{"compound": "isolated Cu adatom on Mo(110) with 25% Mg in the top layer", "method": "transition-state theory on PBEsol with r2SCAN+rVV10's prefactor", "remark": "not checked against measurements; the added element's arrangement is assumed", "rate constant k_hop(25 °C) per path, easiest direction [s⁻¹]": 1.2, "rate constant k_hop(100 °C) per path, easiest direction [s⁻¹]": 400, "rate constant k_hop(250 °C) per path, easiest direction [s⁻¹]": 300000, "rate constant k_hop(400 °C) per path, easiest direction [s⁻¹]": 1.2e+07}
{"compound": "complexation equilibrium [Zn(NH3)5]²⁺ + NH3 ⇄ [Zn(NH3)6]²⁺ in water", "method": "ωB97M-V/SMD//B3LYP-D4 with no outer waters", "remark": "this method missed its lab check; the method's mean absolute error on like measurements is 8.1 log units", "log K for binding at 25 °C": -1.2, "standard-state reaction Gibbs free energy (25 °C) [kJ/mol]": 6.9}
{"compound": "W(CH3)4 adsorbate on W(110)", "method": "rev-vdW-DF2", "remark": "this method missed its lab check", "ΔE_f (vs. W(s), CH4(g), H2(g)) [eV]": 1.95}
{"compound": "the gas-phase reaction AlH(CH3)F → Al(CH2)F + H2", "method": "rev-vdW-DF2//PBE0-D3(BJ)", "remark": "not checked against measurements", "molar reaction enthalpy at 298 K [kJ/mol]": 280.1}
{"compound": "reaction Ti(N(CH3)2)3Cp(g) + 15/4 [AlH(CH3)2]2(g) → TiAl(s) + 13/2 Al(CH3)3(g) + 3 HCN(g) + 7/2 CH4(g)", "method": "ωB97M-V with measured sublimation enthalpies and rev-vdW-DF2's formation energy of the solid", "remark": "this method missed its lab check", "ΔH_rxn(298 K) [eV]": 2.87}
{"compound": "SiCH3* + H* → Si* + CH4* on Ni2Si(100) (δ phase, Ni termination, cell axes b < a < c)", "method": "harmonic transition-state theory on rev-vdW-DF2", "remark": "this method missed its lab check on barriers", "log10 k_fwd (s⁻¹ per site, unit coverages) at 200 °C": -8.4, "log10 k_fwd (s⁻¹ per site, unit coverages) at 300 °C": -4.6, "log10 k_fwd (s⁻¹ per site, unit coverages) at 400 °C": -2.0}
{"compound": "gas-phase dissociation TaO(OMe)3 → TaO(OMe)2 + OCH3", "method": "PBE0-D3(BJ)//ωB97X-D3(BJ)", "remark": "not checked against measurements", "0 K bond dissociation energy [eV]": 4.79}
{"compound": "an O vacancy holding one H in amorphous InGaZnO4 (cooled at 270 K/ps)", "system": "mean over 4 sites with 1 In + 1 Ga + 2 Zn around the site", "method": "HSE06", "remark": "a learned potential made the glass; not checked against measurements; in r2SCAN it would probably ionise first at some sites", "lowest E_m for one H jump from metal to metal, charge +1 [eV]": 1.38}
{"compound": "surface reaction Me-amd(ads) + HCOOH(ads) → HMe-amd(ads) + HCOO(ads) on Rh(111)", "system": "HMe-amd: N,N'-dimethylacetamidine, Me-amd: N,N'-dimethylacetamidinate", "method": "r2SCAN+rVV10//rev-vdW-DF2", "remark": "not checked against measurements; the slab's lower magnetic state isn't used", "energy of reaction with all species adsorbed separately [eV]": -0.71}
{"compound": "(001)-oriented polar orthorhombic Hf0.5Zr0.5O2 (space group Pca2_1) between short-circuited (111)-oriented palladium electrodes", "system": "t_FE = 8 cation layers, ordered alloy, Pd (FCC) strained to match the FE, single domain, abrupt metal/FE interfaces, P = 0 for cubic fluorite", "method": "PBEsol on r2SCAN+rVV10 geometries", "remark": "the same calculation in HSE06 missed its lab check; the electrode is strained by up to 5.4%", "Φ_n (P pointing away from the interface) [eV]": 2.18, "electron SBH at the interface on the head side of the polarization vector [eV]": 2.48, "hole barrier height for polarization directed away from the interface [eV]": 1.86, "Φ_p (P pointing toward the interface) [eV]": 1.56}
{"compound": "F_O defect in a-In-Ga-Zn-O with a cation ratio of In:Ga:Zn = 2:2:1", "system": "at an O site with original In–O bond lengths of 2.04, 2.06 and 2.07 Å", "method": "r²SCAN", "remark": "a learned potential made the glass; not checked against measurements; one site in one model; in a larger cell the conduction band may take its electrons", "(1+/1−) transition level below the conduction band [eV]": -0.93}
{"compound": "amorphous Ga2O3", "system": "O atom (bonded to 3 Ga at 1.88 to 1.91 Å), undefected host, quenched structure no. 2", "method": "r2SCAN with semicore states", "remark": "such values missed their lab check; a learned potential made the glass", "¹⁷O quadrupole coupling C_Q (eQV_zz/h) [MHz]": 4.93}
{"compound": "LuRu", "space_group": "Pm-3m", "system": "r2SCAN structure", "method": "HSE06 + Boltzmann transport with a constant mean free path", "remark": "not checked against measurements", "orbital MR (B ⊥ I, Bλ = 100 T nm, three-axis average) [%]": 1.0, "orbital MR (B ⊥ I, Bλ = 1000 T nm, three-axis average) [%]": 19, "longitudinal Lorentz-force magnetoresistance Δρ/ρ_0 (three-axis mean, B × mean free path = 100 T nm) [%]": 0.33, "longitudinal Lorentz-force magnetoresistance Δρ/ρ_0 (three-axis mean, B × mean free path = 1000 T nm) [%]": 7.5}
{"compound": "thermal ALD, film: CoSi, starting surface: CoSi(100), mixed Co/Si termination, pulse sequence: Co(CH2CHCH2)(CO)3, SiH2Cl2", "system": "doses: 10 Pa for 2 s then 100 Pa for 10 s, with 5 s purges", "method": "a mean-field microkinetic model on RPBE//rev-vdW-DF2 (worse than guessing on published processes)", "remark": "this model missed its lab check; growth from the precursor alone may be false; the model has no sink for the precursor's carbon, so any that stays limits growth; some by-products' volatility is assumed; unlimited, CVD-like growth from an endless supply of gas, off the film's composition", "net Co growth per cycle at 300 °C [atoms/nm²]": 0.32, "net Si growth per cycle at 300 °C [atoms/nm²]": 0.64}
{"compound": "Al0.67Sc0.33N (wurtzite), In content 16.7% of cation sites", "system": "fully relaxed, one Al24Sc16In8N48 SQS, lowest unconstrained polarization switching pathway found for 48 f.u.", "method": "r²SCAN", "remark": "not checked against measurements", "energy barrier to polarisation reversal, ΔE_b [meV per formula unit]": 73.3}
{"compound": "Pca2_1 HfO2:La with 6.25% La on the cation sublattice and 1.56% compensating plus 3.12% uncompensated V_O on the O sublattice", "system": "cell and ions relaxed to zero stress, single Hf30La2O61 SQS cell, single-domain state, 1 along the long axis, 3 along P measured from the fluorite phase", "method": "GGA-PBEsol", "remark": "not checked against measurements; the gap is narrow, which makes responses unsure", "stiffness tensor element c44 [GPa]": 84, "stiffness tensor element c55 [GPa]": 79, "stiffness tensor element c66 [GPa]": 109}
{"compound": "planar-constrained hexagonal h-GaN with 12.5% of the cations replaced by Sr and 12.5% by Ti", "system": "fully relaxed Ga36Sr6Ti6N48 supercell, one special quasi-random structure", "method": "r2SCAN+rVV10", "average Bader charge per Ga atom [e]": 1.65, "average Bader charge per Ti atom [e]": 2.06, "average Bader charge per Sr atom [e]": 1.42, "average Bader charge per N atom [e]": -1.68}
{"compound": "the second intermediate in the aqueous cleavage of the Si-O bond of Si(OH)2-O in the ring Si(OH)2O(SiH2O)3 (a cluster model of SiO2) by water", "system": "3 further explicit waters, in pure water, associative path; at this point: adduct", "method": "B3LYP-D4/C-PCM", "length of the Si–O bond to the leaving group [angstrom]": 1.689}
{"compound": "OH-terminated amorphous Al2O3 (7.2 OH nm⁻²)", "system": "reaction B2H6 → B2H6* (in which its B-H bond parts), A = 1.11 nm² per cell", "method": "r2SCAN+rVV10", "remark": "not checked against measurements; one patch of a glass that a learned potential made; other bonds change too; the slab has a lower form", "reaction energy from the separated reactants to the adsorbed products [eV]": -0.96}
{"compound": "copper adatom on magnesium (0001)", "method": "r2SCAN+rVV10", "nearest-neighbour distance to Mg at the saddle point for the most facile hop [angstrom]": 2.47, "height above the topmost atom of the clean surface at the saddle point of the lowest-barrier hop [angstrom]": 1.52, "absolute value of the Hirshfeld-projected spin moment on the adatom, easiest-hop TS [μB]": 0.00}
{"compound": "Kr + Os system (two neutral atoms in free space)", "system": "putative electronic ground state", "method": "scalar-relativistic r2SCAN", "splitting between the two lowest-energy electron configurations found (R = 1.5 Å) [eV]": 0.49, "splitting between the two lowest-energy electron configurations found (R = 1.6 Å) [eV]": 0.06, "splitting between the two lowest-energy electron configurations found (R = 1.8 Å) [eV]": 0.01, "splitting between the two lowest-energy electron configurations found (R = 2 Å) [eV]": 0.01, "splitting between the two lowest-energy electron configurations found (R = 2.2 Å) [eV]": 0.24, "splitting between the two lowest-energy electron configurations found (R = 2.4 Å) [eV]": 0.20}
{"compound": "amorphous multicomponent oxide with In, Ga and Zn cations in a mole ratio of 3:1:2", "system": "H atom (neighbours Zn at 1.63 Å (which has 3 O), In at 2.10 Å (5 O); nearest O at 2.54 and 2.57 Å) at interstitial H (charge -1; as H on metal; nearest metals Zn at 1.6 Å, In at 2.1 Å, Zn at 2.6 Å, Zn at 2.7 Å and Zn at 3.1 Å)", "method": "r²SCAN", "remark": "such values missed their lab check, which had only other elements; a learned potential made the glass; usually not the lowest form at this charge", "²H quadrupole coupling constant C_Q [MHz]": 0.056, "quadrupole asymmetry parameter η": 0.27}
{"compound": "hydroxylated monoclinic HfO2(-111), with 2.3 terminal OH and 2.3 bridging OH per nm²", "system": "Hf atom (in C4H11HfN2; bonded to 2 N and C, and to 2 O of the surface) of the adsorbed product of the step O-Hf(NMe2)3* → O-Hf(NMe2)(NMeCH2)* + HNMe2 (earlier: Hf(NMe2)4 binds at O-H and loses NMe2 as HNMe2), coverage 0.76 per nm²", "method": "PBEsol ΔSCF on r2SCAN+rVV10 geometries", "remark": "its lab check passed, but had no case like this; its calibration, in a metal, may not carry over; the product may have lower forms; less sure for a transition metal in a compound", "binding energy E_b of the hafnium 4f7/2 level with respect to the vacuum level of the surface without adsorbates (calibrated to one measured line) [eV]": 20.21}
{"compound": "fluorosilicate glass (SiOF) with 7% F (modelled as Si36F8O68)", "system": "reaction Si-O + HCl → Si-Cl + H-O of one molecule with one Si-O bond, at one 1.62 Å bond picked for a low transition state, with the attacked Si bonded to 4 O, and the leaving O to 2 Si at an angle of 131° to the bond, in the product", "method": "r2SCAN+rVV10", "remark": "the glass is a bond-switching model", "distance between the attacked Si and the leaving O [angstrom]": 2.93, "internuclear distance r between the attacked silicon and the chlorine of the attacking molecule [angstrom]": 2.05, "distance between the attacking molecule's chlorine and the transferring hydrogen [angstrom]": 2.43, "leaving O–transferred H separation [angstrom]": 0.97}
{"compound": "gaseous (SiF3)2O", "system": "name: hexafluorodisiloxane", "method": "ωB97M-V without VV10//ωB97X-D3(BJ)", "permanent dipole moment (PDM) [D]": 0.23, "mean static electronic polarizability volume α′ [Å3]": 6.64}
{"compound": "MgO", "space_group": "Fm-3m", "system": "O interstitial (O_i), lowest formation energy configuration for each q", "method": "DD-r2SCAN", "remark": "not checked against measurements", "isotropic elastic dipole in charge state -2 with the Fermi level at the VBM (positive for lattice expansion) [eV]": 31.5}
{"compound": "TiO2:Ga,Cl (rutile, 1 Ga_Ti + 1 Cl_O in 8 f.u.)", "system": "energetically most favorable arrangement found, stress-free monoclinic cell (Cm), referred to ideal rutile axes with a ≤ b", "method": "PBEsol on r2SCAN+rVV10 geometries", "remark": "not checked against measurements", "mean Z*_aa(Ga) [e]": 3.83, "average Ga Born charge Z* parallel to b [e]": 3.83, "avg. Ga Born effective charge (BEC, cc component) [e]": 4.16, "mean Z*_aa(Ti) [e]": 5.47, "average Ti Born charge Z* parallel to b [e]": 5.47, "avg. Ti Born effective charge (BEC, cc component) [e]": 6.79}
{"compound": "an extra Al atom in amorphous Ru50Ti50", "system": "relaxed from the largest voids, mean over sites", "method": "RPBE on r2SCAN geometries", "remark": "not checked against measurements; a learned potential made the glass; the glass settled further at some sites", "solution energy relative to bulk Al [eV]": -1.06}
{"compound": "wurtzite CdS", "system": "Sn substituting for Cd (Sn_Cd)", "method": "DD-RSH-CAM", "remark": "a charge may not be stable", "(2+/1+) double donor level above the valence band [eV]": 1.91, "(2+/1+) double donor level below the conduction band [eV]": 0.90, "(1+/0) donor level above the valence band [eV]": 1.99, "donor ionization energy (1+/0) [eV]": 0.82}
{"compound": "amorphous SiO2 with 4.1 OH per nm²", "system": "reaction O-H* + HfCp2Me2 → O-Hf(C5H5)2Me* + CH4 (HfCp2Me2 = bis(cyclopentadienyl)dimethylhafnium) at a full inhibitor layer of trimethoxy(propyl)silane (bound by Si(nPr)(OMe)3 + H* → SiC5H13O2* + CH4O; 2.8 per nm²), less one molecule per cell,, 1.45 nm² cell, gas at 10 Pa", "method": "transition-state theory on r2SCAN+rVV10", "remark": "not checked against measurements; one patch of a glass that a learned potential made; the slab has a lower form; with estimated vibrations", "activation energy for reaction out of the adsorbed state from the Arrhenius equation at 250 °C [eV]": 0.80, "log10 of the pre-exponential factor for the reaction from the adsorbed state in s⁻¹ at 250 °C": 10.9, "common logarithm of the forward reaction rate coefficient (per second, from the adsorbed state) at 250 °C": 3.1, "log10(k_rev/s⁻¹) at 250 °C": -12.6, "Arrhenius activation energy of the gaseous product's desorption step, 250 °C [eV]": 0.23, "log10 of the pre-exponential of the product desorption step in s⁻¹ at 250 °C": 12.6}
{"compound": "fourth intermediate in the aqueous cleavage of the Si-N bond of Si(NHSiH3)F2-NHSiH3 (a cluster model of silicon nitride) by water (helped by H3PO4)", "system": "3 further explicit waters, etchant at 1 mol/L, associative path; at this point: adduct", "method": "ωB97M-V/SMD//B3LYP-D4", "Wiberg bond index of the Si–N bond to the leaving group": 0.49, "charge of the central Si in Knizia's intrinsic atomic orbital scheme [e]": 1.87, "IAO-derived partial atomic charge on the N being displaced [e]": -0.93}
{"compound": "reactant complex for gas-phase abstraction from ReF6 by SiH3 to give ReF5 and SiH3F", "system": "triplet multiplicity", "method": "ωB97X-D3(BJ)", "scissile Re–F bond distance [angstrom]": 1.85, "Mayer bond order for the rhenium–fluorine bond that undergoes cleavage in the reaction": 1.02, "d(Si–F) for the bond formed by the reaction [angstrom]": 3.48, "MBO(Si–F) for the bond formed during the reaction": 0.00}